Computed values

Task: estimate the DFT-PBE result for Sn3CSi12 [No. 156].
Answer: average DOS within approximately ±0.4 eV of the Fermi level 0.147 states/eV per atom

Q: What does DFT-r2SCAN give for ordered Hf0.5Ti0.5N [No. 123]?
A: The average DOS within approximately ±0.4 eV of the Fermi level is 0.403 states/eV per atom.

Task: estimate the DFT (LDA) result for PtNiSi2 [P4mm].
Answer: average DOS within approximately ±0.4 eV of the Fermi level 0.250 states/eV per atom

Task: estimate the DFT-r2SCAN result for a neutral missing nitrogen atom (site 1 of 5) in Hf2Ti2NbN5 [No. 160] (supercell of 40 atoms).
Answer: average DOS within approximately ±0.4 eV of the Fermi level 0.363 states/eV per atom

Q: What does DFT-PBE give for Y substituting for Hf in HfNbO4 [P-4m2] (1 in 4)?
A: The average DOS within approximately ±0.4 eV of the Fermi level is 0.395 states/eV per atom.

Task: estimate the vdW-DF2 result for HfNbN2 [No. 164].
Answer: average DOS within approximately ±0.4 eV of the Fermi level 0.268 states/eV per atom

Task: estimate the PW91 result for W2MoN3 [No. 31].
Answer: average DOS within approximately ±0.4 eV of the Fermi level 0.543 states/eV per atom

Task: estimate the AM05 result for GaAlNAs [No. 25].
Answer: average DOS within approximately ±0.4 eV of the Fermi level 0.159 states/eV per atom